DFT results

DFT (r2SCAN) run on Si(001)/SiO2 interface, Si dangling bond (backed by three Si, a model of the Pb1 centre) with N in place of the Si near the interface, depth in Si = 0.7 Å, relative to interface 2 (remark: one site in one model; one charge is only metastable; the same calculation in HSE06 missed its lab check) finished: transition level above valence band of Si (0/-2) = 1.39 eV